DFT results

compound & symmetry & functional & result \\
\hline
Zr₂Ni₂₁B₆ & Fm3̄m, No. 225 & r²SCAN & average on-site IFC (Zr) 180 N/m; average on-site IFC (Ni) 175 N/m; average on-site IFC (B) 161 N/m \\
CsCl-type LaTl & Pm3̄m, No. 221 & r²SCAN & average on-site IFC (La) 61 N/m; average on-site IFC (Tl) 44 N/m \\
AgCuAs₂O₆ & C2/c, No. 15 & r²SCAN & average on-site IFC (Ag) 54 N/m; average on-site IFC (Cu) 110 N/m; average on-site IFC (As) 691 N/m; average on-site IFC (O) 241 N/m \\
ordered Ga₀.₂₅Al₁.₇₅O₃ & R3̄, No. 148 & r²SCAN & average on-site IFC (Ga) 335 N/m; average on-site IFC (Al) 337 N/m; average on-site IFC (O) 296 N/m \\
stannite Cu₂ZnSiTe₄ & I4̄2m, No. 121 & r²SCAN+rVV10 & average on-site IFC (Cu) 79 N/m; average on-site IFC (Zn) 80 N/m; average on-site IFC (Si) 169 N/m; average on-site IFC (Te) 137 N/m \\
HoBi2O4Br & P4/mmm & r²SCAN & average on-site IFC (Ho) 186 N/m; average on-site IFC (Bi) 219 N/m; average on-site IFC (O) 158 N/m; average on-site IFC (Br) 36 N/m \\
SrCuTeO₆ & P312, No. 149 & r²SCAN & average on-site IFC (Sr) 93 N/m; average on-site IFC (Cu) 413 N/m; average on-site IFC (Te) 655 N/m; average on-site IFC (O) 215 N/m \\
TeO₂ & C2, No. 5 & r²SCAN & average on-site IFC (Te) 414 N/m; average on-site IFC (O) 211 N/m \\
Zr2Fe3Si & P63/mmc & r²SCAN & average on-site IFC (Zr) 162 N/m; average on-site IFC (Fe) 171 N/m; average on-site IFC (Si) 152 N/m \\
AuAl & Pnma & r²SCAN & average on-site IFC (Au) 104 N/m; average on-site IFC (Al) 100 N/m \\
CuVF6 & P-1 & r²SCAN & average on-site IFC (Cu) 216 N/m; average on-site IFC (V) 513 N/m; average on-site IFC (F) 141 N/m \\
CaAl2As2 & R-3m & r²SCAN & average on-site IFC (Ca) 72 N/m; average on-site IFC (Al) 130 N/m; average on-site IFC (As) 135 N/m \\